tetragonal CsRbI2 (P4/mmm, No. 123) by GGA-PBEsol -> lowest ω_opt(Γ) (< 0 if imaginary) 36.13 cm⁻¹, orientationally averaged electronic relative permittivity εr,∞ 3.428, static refractive index n(0) averaged over directions 1.851, extraordinary minus ordinary refractive index 0.000
hexagonal WMoS2Se2 (P-6m2, No. 187) by GFN1-xTB (tight binding) (remark: doubtful: it relaxed to a cell whose proportions differ from the given one's by over 8%) -> lowest ω_opt(Γ) (< 0 if imaginary) 24.29 cm⁻¹
tetragonal RbInZr2O6 (I-42m, No. 121), at 2 gigapascals by MACE-MPA-0+D3(BJ) (machine-learned potential) -> lowest ω_opt(Γ) (< 0 if imaginary) -136.8 cm⁻¹
tetragonal Sn2STe (P4/mmm, No. 123), at 0.5 gigapascals by MACE-MPA-0 (machine-learned potential) -> lowest ω_opt(Γ) (< 0 if imaginary) -118.2 cm⁻¹
Pb3SSe2 (P-3m1) by GGA-PBEsol -> lowest ω_opt(Γ) (< 0 if imaginary) 46.42 cm⁻¹
GaAlSb2 (R3m) by MACE-MPA-0 (machine-learned potential) -> lowest ω_opt(Γ) (< 0 if imaginary) 50.08 cm⁻¹
tetragonal AgO4I (I-42m, No. 121), (001) biaxial strain, ε = +1% by vdW-DF -> lowest ω_opt(Γ) (< 0 if imaginary) 71.15 cm⁻¹
trigonal Zn3SeTe2 (P-3m1, No. 164) by PET-MAD-S 1.6 (machine-learned potential) -> lowest ω_opt(Γ) (< 0 if imaginary) -60.22 cm⁻¹
MnFe (P4/mmm) by PET-OMat-S (machine-learned potential) -> lowest ω_opt(Γ) (< 0 if imaginary) 187.1 cm⁻¹
tetragonal AuNi2 (I4/mmm, No. 139) by GGA-PBEsol -> lowest ω_opt(Γ) (< 0 if imaginary) 157.8 cm⁻¹
monoclinic PtWTe4 (P2/m, No. 10) by rev-vdW-DF2 -> lowest ω_opt(Γ) (< 0 if imaginary) 43.90 cm⁻¹
ScAlN2 (P4/mmm) by PET-MAD-S 1.6+D3(BJ) (machine-learned potential) -> lowest ω_opt(Γ) (< 0 if imaginary) 194.7 cm⁻¹
monoclinic silicon disulfide (SiS2) (P2_1/c, No. 14) by PET-OMAD-S+D3(BJ) (machine-learned potential) -> lowest ω_opt(Γ) (< 0 if imaginary) 88.33 cm⁻¹
trigonal MgZn3O4 (P3m1, No. 156), (0001) biaxial strain, ε = +2% by GGA-PBEsol -> lowest ω_opt(Γ) (< 0 if imaginary) 72.03 cm⁻¹
orthorhombic GaAl4Sb5 (Imm2, No. 44), (100) biaxial strain, ε∥ = +1.5%, ε⊥ = 0 by GGA-PBEsol -> lowest ω_opt(Γ) (< 0 if imaginary) 49.38 cm⁻¹
trigonal Ni7Ge2Si2 (P3m1, No. 156) by SevenNet-l3i5 (machine-learned potential) -> lowest ω_opt(Γ) (< 0 if imaginary) 46.99 cm⁻¹